crystal; space group; functional; remark; result
Na2TlPO4; I-42m; AM05; -; formation energy -1.99 eV per atom
ordered Cs0.5Rb0.5In0.5Ga0.5O2; I-4; mBJ; -; calculated smallest direct gap 4.269 eV
LuAgO; P4/nmm; DFT (r2SCAN); -; lowest optical phonon at the zone centre (negative if imaginary) 39.00 cm⁻¹
NaSrInF6; P312; hybrid DFT (HSE06); "doubtful: two programs disagree under PBEsol; without LO-TO splitting"; highest zone-center phonon frequency 497 cm⁻¹